## MgNbOsGa [F4̄3m]
r²SCAN results
average Bader volume of Mg: 5.1 Å3
average Bader volume of Nb: 15.6 Å3
average Bader volume of Os: 25.1 Å3
average Bader volume of Ga: 15.8 Å3

## BaCuGa₃ [Cmcm]
r²SCAN results
Ba 5d projected DOS at the Fermi level (states/eV per Ba atom): 0.44
Cu 3d projected DOS at the Fermi level (states/eV per Cu atom): 0.11
Ga 4s projected DOS at the Fermi level (states/eV per Ga atom): 0.056
Ga 4p projected DOS at the Fermi level (states/eV per Ga atom): 0.35

## Zr₆RuRh₅ [Cmmm]
r²SCAN results
ruthenium electric field gradient (Vzz): -1.10 ×10²¹ V/m²
Ru-site field-gradient asymmetry parameter: 0.07
Ru quadrupolar coupling constant CQ (absolute value): 12.2 MHz
highest ν_NQR(Ru): 3.65 MHz

## KScSe2 [R-3m]
r2SCAN+rVV10 shifted to the HSE06 gap results
calculated absorption onset energy minus bandgap: 0.82 eV
direct absorption onset at α = 10 μm⁻¹: 3.21 eV
absorption coefficient at 589 nm from direct transitions: 0.00 per μm
ideal PCE at 0.5 μm absorber thickness (direct transitions only): 2.4 %